Q: What does r2SCAN-D4//ωB97X-D3(BJ) give for the gas-phase dissociative ionization e⁻ + Ru(CO)4(PF3) → Ru(CO)3(PF3) + CO⁺ + 2 e⁻ (remark: not checked against measurements)?
A: The thermochemical threshold energy at 0 K is 15.46 eV.